Relaxed structures from a DFT study of these cases:
- a 2-atom Mn cluster on α-cristobalite SiO2(101) with 2.4 OSiMe3 and 2.4 OH per nm²
- a single Mn adatom on α-cristobalite SiO2(101) with 2.4 OSiMe3 and 2.4 OH per nm²
- a 3-atom Mn cluster on α-cristobalite SiO2(101) with 2.4 OSiMe3 and 2.4 OH per nm²
- a 4-atom Mn cluster on α-cristobalite SiO2(101) with 2.4 OSiMe3 and 2.4 OH per nm²
- a 5-atom Mn cluster on α-cristobalite SiO2(101) with 2.4 OSiMe3 and 2.4 OH per nm²
- a 6-atom Mn cluster on α-cristobalite SiO2(101) with 2.4 OSiMe3 and 2.4 OH per nm²

They can include metastable forms and reference structures, such as a clean host or a free molecule. Learned potentials proposed many of the starting structures, and made any amorphous part.

A slab (C12H48Mn3O64Si36, net moment 13 μB), relaxed in r2SCAN+rVV10 with the first 40 atoms held:
163
Lattice="12.8567 0 0 -2.0524 12.6918 0 0 0 30.6" pbc="T T F"
H 7.08 2.814 2
H 3.353 5.987 2
H -0.375 9.16 2
H 8.755 12.333 2
H 1.73 0.184 2.474
H 10.859 3.357 2.474
H 7.132 6.53 2.474
H 3.405 9.703 2.474
O 5.86 1.102 3.332
O 2.133 4.275 3.332
O 11.262 7.448 3.332
O 7.535 10.621 3.332
Si 6.589 2.542 3.355
Si 2.862 5.715 3.355
Si -0.866 8.888 3.355
Si 8.264 12.061 3.355
Si 2.254 0.294 3.843
O 9.266 0.518 3.774
Si 11.383 3.467 3.843
O 5.539 3.691 3.774
Si 7.656 6.64 3.843
O 1.812 6.864 3.774
Si 3.929 9.813 3.843
O 10.942 10.037 3.774
O 0 2.816 3.898
O 9.129 5.989 3.898
O 5.402 9.162 3.898
O 1.675 12.335 3.898
Si 5.232 0.017 4.345
O 2.383 1.84 4.29
Si 1.505 3.19 4.345
O 11.512 5.013 4.29
Si 10.634 6.363 4.345
O 7.785 8.186 4.29
Si 6.907 9.536 4.345
O 4.058 11.358 4.29
O 7.806 2.577 4.414
O 4.078 5.75 4.414
O 0.351 8.923 4.414
O 9.48 12.096 4.414
Si 9.102 1.72 4.843
Si 5.377 4.893 4.846
Si 1.646 8.069 4.838
O 10.412 2.667 4.867
O 6.682 5.844 4.865
O 2.957 9.013 4.865
Si 10.777 11.236 4.858
O -0.772 12.188 4.865
O 5.277 0.616 5.849
O 1.551 3.809 5.847
O 10.668 6.983 5.838
O 6.956 10.161 5.833
O 8.872 1.13 6.323
O 5.181 4.295 6.329
O 1.389 7.493 6.317
O 10.576 10.672 6.362
O 0.494 1.853 7.202
O 5.935 8.184 7.217
O 2.137 11.351 7.221
Si 4.845 0.134 7.328
Si 1.139 3.336 7.335
O 9.636 5.058 7.282
Si 10.284 6.54 7.343
Si 6.534 9.681 7.313
O 3.635 6.966 7.558
O 11.069 0.594 7.676
O 7.374 3.805 7.746
Si 2.126 7.498 7.749
Si 9.558 1.156 7.783
Si 5.853 4.326 7.799
O -0.13 10.126 7.791
O 3.731 1.142 7.924
Si -1.638 10.688 7.851
O 5.395 10.672 7.889
O 0.019 4.31 7.975
O 9.191 7.559 7.952
Si 12.545 0.904 8.232
Si 5.083 7.235 8.219
O 6.108 0.166 8.332
O 2.406 3.346 8.335
Si 8.864 4.076 8.316
O 11.594 6.573 8.279
O 7.797 9.759 8.302
Si 1.38 10.398 8.299
O 9.632 2.656 8.382
O 5.849 5.827 8.407
O 2.16 8.986 8.396
O -1.586 12.204 8.45
O 8.706 0.189 8.745
O 5.007 3.338 8.747
O 1.334 6.498 8.721
O 10.345 9.768 8.842
Si 5.317 11.98 8.837
Si 3.657 2.461 8.859
Si -0.05 5.675 8.865
Si 9.003 8.863 8.898
H 12.149 2.604 9.62
O 12.482 1.693 9.685
O 4.952 7.89 9.692
O 8.881 4.683 9.821
H 4.569 8.768 9.784
O 1.43 11.068 9.778
H 1.061 11.951 9.883
H 8.573 5.585 9.959
O 3.474 1.99 10.387
O -0.263 5.295 10.404
O 8.649 8.374 10.375
O 5.134 11.486 10.358
H -0.258 8.317 10.457
H 5.951 1.621 10.736
H 7.709 1.697 10.821
H 4.085 5.016 11.017
H 11.001 7.893 11.057
H 2.243 6.876 11.224
H 1.064 3.595 11.331
C -0.799 7.917 11.321
C 6.807 1.399 11.375
H 5.462 4.041 11.532
H 6.072 9.546 11.654
Mn 11.787 1.307 11.794
C 4.431 4.31 11.775
Si -0.11 6.249 11.805
Si 4.868 12.278 11.795
Si 3.371 2.78 11.86
H 5.812 7.82 11.88
Si 8.223 8.341 11.981
H 2.499 11.572 11.998
C 1.561 3.056 12.137
H 7.819 5.908 12.148
C 1.711 6.543 12.119
H -0.664 8.632 12.136
H 1.124 2.048 12.203
C 6.409 8.67 12.208
H 6.756 2.044 12.254
H 9.55 6.259 12.281
H 9.129 10.605 12.422
H 7.332 12.236 12.433
H 2.221 5.668 12.515
C 8.554 6.605 12.562
H 3.628 10.364 12.599
C 3.413 11.437 12.575
Mn 10.659 3.773 12.746
H 4.436 4.835 12.733
Mn 9.572 1.462 12.83
H 1.799 7.335 12.87
H 10.279 9.369 12.927
C 9.219 9.62 12.891
C 6.337 12.09 12.946
H 1.338 3.552 13.081
H 3.35 0.724 13.228
H 9.029 3.079 13.19
C 11.89 5.403 13.18
H 4.96 1.451 13.293
C 3.896 1.669 13.253
H 6.209 8.832 13.272
H 6.427 11.096 13.383
H 3.237 11.765 13.6
H 8.481 6.533 13.65
H 8.256 0.077 13.813
H 11.289 6.122 13.751
H -0.228 4.992 13.881
H 8.863 9.717 13.92
H 3.627 2.17 14.188

A slab (C12H48Mn3O64Si36, net moment 3 μB), relaxed in r2SCAN+rVV10 with the first 40 atoms held:
163
Lattice="12.8567 0 0 -2.0524 12.6918 0 0 0 30.6" pbc="T T F"
H 7.08 2.814 2
H 3.353 5.987 2
H -0.375 9.16 2
H 8.755 12.333 2
H 1.73 0.184 2.474
H 10.859 3.357 2.474
H 7.132 6.53 2.474
H 3.405 9.703 2.474
O 5.86 1.102 3.332
O 2.133 4.275 3.332
O 11.262 7.448 3.332
O 7.535 10.621 3.332
Si 6.589 2.542 3.355
Si 2.862 5.715 3.355
Si -0.866 8.888 3.355
Si 8.264 12.061 3.355
Si 2.254 0.294 3.843
O 9.266 0.518 3.774
Si 11.383 3.467 3.843
O 5.539 3.691 3.774
Si 7.656 6.64 3.843
O 1.812 6.864 3.774
Si 3.929 9.813 3.843
O 10.942 10.037 3.774
O 0 2.816 3.898
O 9.129 5.989 3.898
O 5.402 9.162 3.898
O 1.675 12.335 3.898
Si 5.232 0.017 4.345
O 2.383 1.84 4.29
Si 1.505 3.19 4.345
O 11.512 5.013 4.29
Si 10.634 6.363 4.345
O 7.785 8.186 4.29
Si 6.907 9.536 4.345
O 4.058 11.358 4.29
O 7.806 2.577 4.414
O 4.078 5.75 4.414
O 0.351 8.923 4.414
O 9.48 12.096 4.414
Si 9.105 1.72 4.84
Si 5.377 4.894 4.838
Si 1.648 8.07 4.834
Si 10.773 11.233 4.838
O 10.407 2.677 4.863
O 6.681 5.847 4.866
O 2.956 9.019 4.864
O -0.776 12.186 4.868
O 10.68 7.002 5.834
O 6.963 10.175 5.836
O 5.253 0.631 5.852
O 1.542 3.761 5.876
O 8.914 1.113 6.315
O 5.187 4.289 6.321
O 1.448 7.455 6.306
O 10.55 10.553 6.284
O 6.064 8.168 7.217
O 9.824 5.002 7.263
Si 10.393 6.51 7.343
Si 6.644 9.67 7.335
O 2.23 11.37 7.284
Si 4.941 0.141 7.364
O 0.656 1.835 7.422
Si 1.24 3.325 7.414
O 7.495 3.826 7.546
O 3.752 6.964 7.506
O 11.212 0.614 7.55
O -0.027 10.017 7.561
Si 9.701 1.123 7.729
Si 5.978 4.323 7.725
Si 2.245 7.506 7.705
Si -1.534 10.589 7.695
O 9.274 7.449 8.044
O 5.519 10.599 8.032
O 3.88 1.13 8.098
O 0.173 4.33 8.098
Si 8.953 4.034 8.226
O 11.736 6.6 8.231
Si 5.194 7.213 8.187
O 6.289 0.173 8.252
Si 12.625 0.823 8.344
O 2.598 3.412 8.317
O 2.284 8.997 8.322
O 7.962 9.717 8.261
Si 1.408 10.371 8.266
O -1.479 12.087 8.27
O 9.676 2.608 8.368
O 5.974 5.811 8.361
O 8.903 0.112 8.698
O 5.211 3.326 8.738
O 1.481 6.533 8.727
O 10.532 9.663 8.775
Si 5.463 11.998 8.849
Si 3.821 2.533 8.88
Si 0.084 5.736 8.879
Si 9.146 8.825 8.898
O 8.834 4.659 9.72
O 5.057 7.834 9.68
O 1.195 10.979 9.725
O 12.418 1.301 9.836
H 8.531 5.569 9.785
H 4.65 8.702 9.766
H -0.217 8.637 10.242
O 8.847 8.466 10.427
O 5.266 11.71 10.422
O 3.649 2.225 10.504
O -0.139 5.597 10.472
H 8.3 2.072 10.59
H 4.608 5.303 10.633
Mn -0.445 10.949 10.692
H 6.559 1.911 10.82
H 5.966 4.298 11.139
H 11.129 8.263 11.095
H 8.14 12.58 11.13
H 2.174 8.095 11.179
C -0.648 8.32 11.2
Mn 2.919 0.32 11.261
Mn 0.331 0.417 11.335
C 7.531 1.74 11.291
H 2.668 6.418 11.326
C 4.98 4.66 11.432
H 1.519 4.145 11.533
H 6.374 9.713 11.559
H 10.983 11.342 11.587
Si 0.195 6.715 11.657
C 2.008 7.174 11.744
Si 5.751 12.638 11.724
H 7.551 5.854 11.764
Si 3.824 3.278 11.862
H 5.852 8.078 11.93
Si 8.316 8.209 11.977
H -0.405 9.045 11.994
C 7.574 12.4 12.049
H 9.29 5.908 12.054
H 1.554 1.256 12.206
H 7.604 2.388 12.168
C 6.58 8.847 12.189
H 5.093 5.288 12.321
C 8.338 6.378 12.309
C 2.17 3.924 12.381
H 7.817 11.403 12.419
H 9.962 0.435 12.796
H 2.317 7.362 12.776
H 9.764 10.046 12.859
H 3.648 12.116 12.914
H 5.514 1.849 13.028
H 1.655 3.197 13.005
H 2.318 4.841 12.955
C 4.532 2.261 13.249
H 11.277 5.936 13.178
C -0.496 6.053 13.249
C 9.462 9.049 13.184
H 6.42 9.138 13.23
C 4.714 12.055 13.153
H 8.157 6.206 13.374
H 10.371 8.469 13.356
H 4.936 11.01 13.379
H -0.074 5.08 13.5
H 3.875 1.446 13.569
H 4.638 2.93 14.11
H -0.287 6.738 14.075
H 8.953 9.147 14.148
H 4.893 12.641 14.057

A slab (C12H48Mn3O64Si36, net moment 15 μB), relaxed in PBEsol with the first 40 atoms held:
163
Lattice="12.8567 0 0 -2.0524 12.6918 0 0 0 30.6" pbc="T T F"
H 7.08 2.814 2
H 3.353 5.987 2
H -0.375 9.16 2
H 8.755 12.333 2
H 1.73 0.184 2.474
H 10.859 3.357 2.474
H 7.132 6.53 2.474
H 3.405 9.703 2.474
O 5.86 1.102 3.332
O 2.133 4.275 3.332
O 11.262 7.448 3.332
O 7.535 10.621 3.332
Si 6.589 2.542 3.355
Si 2.862 5.715 3.355
Si -0.866 8.888 3.355
Si 8.264 12.061 3.355
Si 2.254 0.294 3.843
O 9.266 0.518 3.774
Si 11.383 3.467 3.843
O 5.539 3.691 3.774
Si 7.656 6.64 3.843
O 1.812 6.864 3.774
Si 3.929 9.813 3.843
O 10.942 10.037 3.774
O 0 2.816 3.898
O 9.129 5.989 3.898
O 5.402 9.162 3.898
O 1.675 12.335 3.898
Si 5.232 0.017 4.345
O 2.383 1.84 4.29
Si 1.505 3.19 4.345
O 11.512 5.013 4.29
Si 10.634 6.363 4.345
O 7.785 8.186 4.29
Si 6.907 9.536 4.345
O 4.058 11.358 4.29
O 7.806 2.577 4.414
O 4.078 5.75 4.414
O 0.351 8.923 4.414
O 9.48 12.096 4.414
Si 1.65 8.069 4.847
Si 9.105 1.72 4.851
O 10.417 2.671 4.883
Si 5.378 4.89 4.861
O 6.688 5.845 4.882
O 2.964 9.015 4.882
Si 10.78 11.234 4.865
O -0.768 12.192 4.881
O 5.296 0.634 5.849
O 10.689 6.986 5.844
O 1.509 3.794 5.866
O 6.958 10.146 5.857
O 8.871 1.131 6.339
O 1.403 7.495 6.338
O 5.174 4.3 6.359
O 10.584 10.646 6.365
O 2.162 11.387 7.242
Si 4.878 0.173 7.346
O 0.514 1.869 7.346
O 9.665 5.035 7.271
Si 10.29 6.53 7.346
O 5.939 8.193 7.279
Si 1.144 3.361 7.392
Si 6.555 9.69 7.362
O 3.652 6.95 7.599
O 11.101 0.581 7.658
O 7.387 3.79 7.735
Si 9.596 1.156 7.788
Si 5.865 4.328 7.83
Si 2.153 7.529 7.771
O -0.086 10.109 7.783
Si -1.604 10.669 7.849
O 3.763 1.188 7.937
O 9.163 7.533 7.936
O 5.426 10.686 7.968
O 0.044 4.352 8.07
Si 12.546 0.879 8.338
O 2.46 3.429 8.335
Si 8.877 4.066 8.315
O 11.584 6.602 8.317
Si 5.096 7.232 8.281
Si 1.412 10.427 8.322
O 6.15 0.209 8.35
O 9.671 2.655 8.412
O 2.225 9.023 8.412
O 7.823 9.748 8.367
O 5.889 5.83 8.455
O -1.555 12.172 8.464
O 8.758 0.21 8.793
O 5.038 3.362 8.832
O 1.343 6.572 8.784
O 10.4 9.719 8.844
Si 3.666 2.498 8.896
Si -0.041 5.737 8.922
Si 9.045 8.829 8.913
Si 5.348 12.02 8.897
O 12.415 1.474 9.848
O 8.882 4.67 9.825
O 4.949 7.863 9.776
H 4.597 8.767 9.842
O 1.446 11.07 9.819
H 12.019 2.357 9.936
H 1.125 11.983 9.922
H 8.519 5.561 9.961
O 3.396 1.987 10.4
O 8.791 8.306 10.409
O 5.165 11.593 10.443
O -0.251 5.47 10.505
H 0.286 8.615 10.492
H 11.442 8.34 10.937
H 7.697 2.035 10.991
H 5.979 1.596 11.16
H 2.536 6.697 11.26
C -0.377 8.251 11.292
H 9.904 0.049 11.495
H 1.016 3.708 11.52
C 6.971 1.508 11.631
H 4.146 4.735 11.673
H 6.426 9.763 11.681
Si 0.093 6.519 11.779
H 5.875 8.087 11.864
Si 5.422 12.424 11.883
H 0.718 2.027 12.02
Si 3.14 2.469 11.985
H 7.445 5.862 12.031
Si 8.333 8.184 12.007
H 9.222 5.828 12.145
H -0.247 8.937 12.146
C 1.349 2.911 12.203
C 1.922 6.507 12.154
C 6.604 8.825 12.229
H 5.341 3.568 12.285
C 7.232 12.398 12.339
C 4.291 3.89 12.363
C 8.321 6.375 12.463
H 6.944 2.036 12.598
H 2.249 5.56 12.611
H 9.697 10.159 12.66
H 7.586 11.405 12.65
H 2.957 0.116 12.751
H 3.337 11.447 12.807
H 2.132 7.325 12.879
H 4.586 0.76 13.085
C 3.516 1.009 13.074
H 10.514 8.65 13.129
C 9.534 9.146 13.059
H 9.455 0.401 13.179
H 1.177 3.249 13.24
H 10.938 5.968 13.17
C 4.378 11.545 13.153
C -0.826 5.905 13.276
H 6.411 9.005 13.301
H 4.762 10.53 13.342
H 4.123 4.261 13.391
H -0.564 4.857 13.494
H 8.237 6.274 13.558
H 3.212 1.232 14.11
H 9.133 9.247 14.081
H 4.37 12.086 14.113
H -0.537 6.514 14.153
Mn 4.397 7.06 14.707
Mn 2.382 8.762 15.227
Mn 2.079 6.13 15.682

A slab (C12H48Mn3O64Si36, net moment 15 μB), relaxed in rev-vdW-DF2 with the first 40 atoms held:
163
Lattice="12.8567 0 0 -2.0524 12.6918 0 0 0 30.6" pbc="T T F"
H 7.08 2.814 2
H 3.353 5.987 2
H -0.375 9.16 2
H 8.755 12.333 2
H 1.73 0.184 2.474
H 10.859 3.357 2.474
H 7.132 6.53 2.474
H 3.405 9.703 2.474
O 5.86 1.102 3.332
O 2.133 4.275 3.332
O 11.262 7.448 3.332
O 7.535 10.621 3.332
Si 6.589 2.542 3.355
Si 2.862 5.715 3.355
Si -0.866 8.888 3.355
Si 8.264 12.061 3.355
Si 2.254 0.294 3.843
O 9.266 0.518 3.774
Si 11.383 3.467 3.843
O 5.539 3.691 3.774
Si 7.656 6.64 3.843
O 1.812 6.864 3.774
Si 3.929 9.813 3.843
O 10.942 10.037 3.774
O 0 2.816 3.898
O 9.129 5.989 3.898
O 5.402 9.162 3.898
O 1.675 12.335 3.898
Si 5.232 0.017 4.345
O 2.383 1.84 4.29
Si 1.505 3.19 4.345
O 11.512 5.013 4.29
Si 10.634 6.363 4.345
O 7.785 8.186 4.29
Si 6.907 9.536 4.345
O 4.058 11.358 4.29
O 7.806 2.577 4.414
O 4.078 5.75 4.414
O 0.351 8.923 4.414
O 9.48 12.096 4.414
Si 9.104 1.718 4.855
O 10.418 2.671 4.893
Si 5.377 4.887 4.867
O 6.689 5.845 4.893
Si 1.648 8.066 4.855
O 2.965 9.015 4.893
Si 10.779 11.231 4.874
O -0.766 12.192 4.892
O 5.29 0.64 5.849
O 10.681 7.008 5.838
O 1.512 3.806 5.866
O 6.947 10.155 5.859
O 8.866 1.109 6.336
O 1.4 7.475 6.342
O 5.17 4.28 6.361
O 10.582 10.626 6.372
O 9.609 5.065 7.245
Si 4.832 0.197 7.342
O 0.478 1.885 7.334
Si 10.24 6.563 7.334
O 5.875 8.22 7.278
O 2.113 11.406 7.254
Si 1.107 3.382 7.386
Si 6.501 9.717 7.361
O 3.633 6.889 7.642
O 11.094 0.533 7.675
Si 9.596 1.145 7.784
O 7.378 3.733 7.758
Si 5.864 4.311 7.834
Si 2.141 7.509 7.784
O -0.103 10.058 7.826
O 3.706 1.232 7.889
O 9.106 7.58 7.896
Si -1.614 10.654 7.864
O 5.369 10.733 7.941
O -0.014 4.384 8.023
Si 12.546 0.868 8.336
Si 8.88 4.056 8.299
O 11.521 6.635 8.328
Si 5.09 7.213 8.29
Si 1.404 10.411 8.337
O 6.091 0.253 8.366
O 9.715 2.663 8.369
O 2.4 3.46 8.369
O 5.933 5.83 8.428
O 2.25 9.019 8.396
O 7.751 9.778 8.398
O -1.523 12.174 8.448
O 8.719 0.241 8.797
O 4.998 3.382 8.842
O 1.287 6.59 8.802
Si 3.621 2.514 8.889
Si -0.102 5.751 8.911
Si 8.984 8.849 8.916
O 10.341 9.746 8.864
Si 5.299 12.057 8.892
O 8.908 4.658 9.816
O 4.963 7.823 9.8
O 1.455 11.04 9.845
O 12.422 1.464 9.852
H 4.546 8.697 9.899
H 11.989 2.327 9.96
H 8.481 5.516 9.975
H 1.1 11.936 9.982
O 3.371 1.969 10.39
O 8.726 8.284 10.401
O 5.128 11.643 10.446
O -0.324 5.452 10.488
H 0.127 8.599 10.475
H 7.782 2.116 10.863
H 11.282 8.315 10.899
H 6.056 1.716 11.024
H 2.391 6.745 11.327
C -0.545 8.239 11.268
H 9.932 0.107 11.374
H 4.013 4.892 11.355
C 7.037 1.629 11.512
H 0.953 3.672 11.459
H 6.353 9.79 11.482
H 7.11 5.912 11.775
Si -0.058 6.511 11.778
Si 5.451 12.538 11.842
Si 3.167 2.602 11.937
H 5.32 3.832 11.923
Si 8.177 8.146 11.975
H 0.778 2.028 12.109
C 4.269 4.111 12.086
H 5.706 8.242 12.056
H -0.433 8.933 12.117
C 1.356 2.961 12.193
H 8.833 5.703 12.192
C 1.762 6.57 12.214
C 6.517 8.97 12.194
C 7.28 12.488 12.244
C 7.946 6.329 12.361
H 7.006 2.201 12.454
H 7.628 11.498 12.565
H 2.113 5.659 12.716
H 9.679 9.961 12.782
H 3.366 11.648 12.843
H 3.202 0.321 12.927
H 1.925 7.422 12.903
H 10.739 5.794 12.988
H 9.544 0.506 13.061
H 4.191 4.554 13.094
C 9.421 8.946 13.122
H 4.754 1.148 13.209
C 3.668 1.29 13.166
H 1.194 3.373 13.202
C 11.812 5.843 13.217
H 10.353 8.373 13.208
H 6.446 9.375 13.214
C 4.409 11.746 13.177
H 7.664 6.228 13.424
H 4.774 10.738 13.416
H -0.711 4.828 13.478
H -0.916 6.481 14.107
H 8.983 9.031 14.13
H 4.417 12.336 14.107
H 3.326 1.58 14.172
Mn 4.342 7.194 14.983
Mn 2.217 8.896 15.35
Mn 1.97 6.223 15.95

A slab (C12H48Mn3O64Si36, net moment 5 μB), relaxed in PBEsol with the first 40 atoms held:
163
Lattice="12.8567 0 0 -2.0524 12.6918 0 0 0 30.6" pbc="T T F"
H 7.08 2.814 2
H 3.353 5.987 2
H -0.375 9.16 2
H 8.755 12.333 2
H 1.73 0.184 2.474
H 10.859 3.357 2.474
H 7.132 6.53 2.474
H 3.405 9.703 2.474
O 5.86 1.102 3.332
O 2.133 4.275 3.332
O 11.262 7.448 3.332
O 7.535 10.621 3.332
Si 6.589 2.542 3.355
Si 2.862 5.715 3.355
Si -0.866 8.888 3.355
Si 8.264 12.061 3.355
Si 2.254 0.294 3.843
O 9.266 0.518 3.774
Si 11.383 3.467 3.843
O 5.539 3.691 3.774
Si 7.656 6.64 3.843
O 1.812 6.864 3.774
Si 3.929 9.813 3.843
O 10.942 10.037 3.774
O 0 2.816 3.898
O 9.129 5.989 3.898
O 5.402 9.162 3.898
O 1.675 12.335 3.898
Si 5.232 0.017 4.345
O 2.383 1.84 4.29
Si 1.505 3.19 4.345
O 11.512 5.013 4.29
Si 10.634 6.363 4.345
O 7.785 8.186 4.29
Si 6.907 9.536 4.345
O 4.058 11.358 4.29
O 7.806 2.577 4.414
O 4.078 5.75 4.414
O 0.351 8.923 4.414
O 9.48 12.096 4.414
Si 9.105 1.723 4.846
O 10.418 2.67 4.883
Si 5.378 4.89 4.859
O 6.687 5.845 4.882
Si 1.652 8.064 4.852
O 2.958 9.023 4.885
Si 10.781 11.236 4.866
O -0.765 12.189 4.882
O 5.289 0.639 5.846
O 10.684 6.997 5.84
O 1.552 3.8 5.855
O 6.905 10.136 5.867
O 8.859 1.14 6.331
O 5.167 4.286 6.349
O 1.438 7.466 6.342
O 10.59 10.657 6.372
O 9.506 5.112 7.221
Si 4.836 0.251 7.348
O 0.467 1.898 7.299
Si 10.197 6.577 7.328
O 5.78 8.288 7.34
O 2.088 11.469 7.286
Si 1.104 3.387 7.359
Si 6.464 9.755 7.391
O 11.07 0.593 7.665
Si 9.584 1.218 7.775
O 7.332 3.723 7.792
Si 5.839 4.355 7.827
O 3.595 6.891 7.806
Si 2.105 7.505 7.818
O 3.721 1.297 7.879
O -0.023 4.419 7.904
O 9.101 7.636 7.867
O -0.136 10.142 7.882
Si -1.66 10.712 7.879
O 5.396 10.828 7.986
Si 12.516 0.927 8.323
O 9.712 2.738 8.339
Si 8.828 4.099 8.298
Si 1.388 10.432 8.301
O 6.077 0.298 8.379
O 2.349 3.464 8.394
O 5.961 5.88 8.363
O 11.451 6.596 8.352
Si 5.077 7.25 8.379
O 2.199 9.041 8.367
O 7.738 9.801 8.392
O -1.581 12.223 8.467
O 8.707 0.349 8.807
O 4.939 3.478 8.848
O 1.191 6.632 8.82
Si 3.603 2.56 8.898
Si -0.15 5.715 8.876
Si 8.966 8.878 8.91
O 10.317 9.786 8.865
Si 5.307 12.148 8.931
O 12.4 1.555 9.818
O 8.872 4.706 9.808
H 12.035 2.452 9.907
O 5.095 7.818 9.888
O 1.528 11.014 9.863
H 8.35 5.509 9.989
H 1.24 11.926 10.064
O 3.378 1.98 10.389
O -0.36 5.228 10.402
H 4.29 8.178 10.362
O 8.736 8.307 10.393
O 5.133 11.848 10.509
H -0.057 8.218 10.632
H 7.605 2.362 10.696
H 11.047 8.047 10.933
H 5.935 1.865 11.066
H 9.977 0.475 11.15
H 3.682 4.94 11.346
H 6.574 6.297 11.332
C 6.968 1.867 11.447
C -0.813 7.889 11.367
Mn 2.427 9.923 11.423
H 0.822 3.458 11.547
H 6.975 10.376 11.567
Si 7.592 0.149 11.819
Si -0.449 6.126 11.823
H 1.987 6.307 11.847
Si 3.117 2.573 11.945
H 5.105 4.043 11.918
Si 8.059 8.188 11.921
H 5.744 9.13 11.854
H 0.797 1.743 12.017
C 9.438 0.27 12.088
C 4.027 4.197 12.084
H 8.086 5.667 12.091
C 7.34 6.478 12.105
C 1.283 2.711 12.212
H -0.696 8.547 12.245
C 6.748 9.473 12.151
H 7 2.489 12.357
H 10.182 5.2 12.384
Mn 3.064 7.995 12.633
H 7.823 12.067 12.554
C 1.228 6.163 12.654
H 9.623 1.122 12.765
C 11.163 5.239 12.882
H 3.482 0.312 12.957
H 11.501 4.202 13.039
H 3.901 4.637 13.088
H 6.822 6.421 13.078
H 9.867 9.464 13.064
C 3.798 1.35 13.168
H 4.896 1.371 13.201
H 1.505 5.269 13.228
H 10.144 7.713 13.244
C 9.371 8.492 13.211
H 6.71 9.754 13.216
H 3.628 11.981 13.158
H 1.072 2.994 13.257
H 1.222 7.058 13.333
C 4.718 12.103 13.318
H 5.129 11.104 13.532
Mn 2.198 9.912 13.763
H 11.041 5.709 13.87
H 6.916 0.05 14.205
H 3.427 1.602 14.175
H 8.875 8.517 14.197

A slab (C12H48Mn3O64Si36, net moment 5 μB), relaxed in rev-vdW-DF2 with the first 40 atoms held:
163
Lattice="12.8567 0 0 -2.0524 12.6918 0 0 0 30.6" pbc="T T F"
H 7.08 2.814 2
H 3.353 5.987 2
H -0.375 9.16 2
H 8.755 12.333 2
H 1.73 0.184 2.474
H 10.859 3.357 2.474
H 7.132 6.53 2.474
H 3.405 9.703 2.474
O 5.86 1.102 3.332
O 2.133 4.275 3.332
O 11.262 7.448 3.332
O 7.535 10.621 3.332
Si 6.589 2.542 3.355
Si 2.862 5.715 3.355
Si -0.866 8.888 3.355
Si 8.264 12.061 3.355
Si 2.254 0.294 3.843
O 9.266 0.518 3.774
Si 11.383 3.467 3.843
O 5.539 3.691 3.774
Si 7.656 6.64 3.843
O 1.812 6.864 3.774
Si 3.929 9.813 3.843
O 10.942 10.037 3.774
O 0 2.816 3.898
O 9.129 5.989 3.898
O 5.402 9.162 3.898
O 1.675 12.335 3.898
Si 5.232 0.017 4.345
O 2.383 1.84 4.29
Si 1.505 3.19 4.345
O 11.512 5.013 4.29
Si 10.634 6.363 4.345
O 7.785 8.186 4.29
Si 6.907 9.536 4.345
O 4.058 11.358 4.29
O 7.806 2.577 4.414
O 4.078 5.75 4.414
O 0.351 8.923 4.414
O 9.48 12.096 4.414
Si 9.104 1.722 4.849
O 10.421 2.67 4.892
Si 5.377 4.886 4.866
O 6.688 5.845 4.891
Si 1.649 8.061 4.859
O 2.96 9.021 4.895
Si 10.778 11.232 4.872
O -0.763 12.187 4.893
O 5.288 0.644 5.846
O 10.704 7.006 5.838
O 1.558 3.811 5.854
O 6.895 10.147 5.872
O 8.853 1.127 6.331
O 1.42 7.452 6.346
O 5.161 4.27 6.353
O 10.567 10.635 6.373
O 9.502 5.106 7.189
Si 4.809 0.248 7.341
O 0.462 1.893 7.279
Si 10.19 6.576 7.317
O 5.758 8.28 7.325
O 2.067 11.458 7.272
Si 1.09 3.391 7.353
Si 6.436 9.757 7.394
O 11.072 0.56 7.665
Si 9.586 1.199 7.773
O 7.335 3.699 7.797
Si 5.839 4.331 7.833
O 3.582 6.857 7.802
Si 2.092 7.488 7.824
O 9.078 7.641 7.823
O 3.678 1.293 7.853
O -0.05 4.423 7.882
O -0.149 10.085 7.861
Si -1.668 10.681 7.878
O 5.357 10.816 8.009
Si 12.528 0.906 8.308
O 9.725 2.726 8.334
Si 8.84 4.092 8.281
Si 1.373 10.41 8.289
O 6.043 0.304 8.386
O 2.326 3.47 8.407
O 5.965 5.865 8.363
O 11.421 6.594 8.375
Si 5.068 7.229 8.364
O 2.208 9.03 8.369
O 7.705 9.794 8.412
O -1.553 12.204 8.448
O 8.694 0.334 8.796
O 4.928 3.453 8.849
O 1.172 6.625 8.833
Si 3.578 2.546 8.893
Si -0.171 5.702 8.884
Si 8.941 8.858 8.901
O 10.293 9.776 8.878
Si 5.277 12.155 8.94
O 12.416 1.537 9.806
O 8.894 4.734 9.783
O 1.458 11.036 9.846
H 12.024 2.422 9.909
H 8.428 5.574 9.934
O 5.075 7.801 9.88
H 1.094 11.932 10.01
H 4.293 8.233 10.302
O 3.353 1.946 10.38
O -0.369 5.188 10.404
O 8.708 8.219 10.362
O 5.117 11.907 10.533
H 7.668 2.43 10.577
H -0.039 8.156 10.712
H 11.05 8.019 10.88
H 10.027 0.613 11.047
H 6.004 1.961 10.986
H 3.408 4.983 11.134
H 6.884 10.302 11.227
C 7.039 1.974 11.355
H 6.494 6.287 11.352
C -0.852 7.838 11.386
Mn 2.285 10.087 11.55
H 0.701 3.27 11.57
H 4.938 4.232 11.641
Si 7.655 0.258 11.786
Si -0.556 6.051 11.845
Si 3.087 2.618 11.912
C 3.868 4.32 11.884
Si 7.997 8.193 11.889
H 5.697 9.183 11.905
C 9.518 0.348 11.984
C 6.73 9.546 12.008
H 0.862 1.573 12.07
C 7.229 6.506 12.141
C 1.25 2.589 12.233
H 7.084 2.638 12.234
H 10.03 5.089 12.155
H 7.961 5.687 12.198
H 1.863 6.359 12.201
H -0.793 8.484 12.275
H 7.912 12.112 12.367
H 9.738 1.146 12.714
C 10.946 5.146 12.759
C 1.022 6.039 12.846
H 11.281 4.113 12.95
H 3.786 4.815 12.864
Mn 3.203 8.274 12.891
H 9.798 9.495 13.021
H 6.816 10.042 12.986
H 3.636 0.485 13.082
H 6.678 6.514 13.097
C 3.901 1.55 13.203
H 4.993 1.636 13.201
C 9.289 8.535 13.2
H 3.754 12.14 13.248
H 1.039 2.866 13.277
H 1.283 5.074 13.295
H 10.051 7.754 13.29
C 4.836 12.311 13.366
H 10.709 5.604 13.73
H 0.92 6.787 13.653
H 5.282 11.358 13.678
Mn 2.037 10.094 13.972
H 7.029 0.349 14.18
H 3.542 1.861 14.198
H 8.769 8.611 14.169
